First-principles data

Formula, Space group, System, Functional, Result
orthorhombic Cs₂MgSe₂, "Ibam, No. 72", (010) facet, r2SCAN+rVV10, surface energy 0.22 J/m²
Th4Ge3Bi, Pmmm, (001) surface, r2SCAN meta-GGA, adsorption energy of whole NH3 in r2SCAN -1.06 eV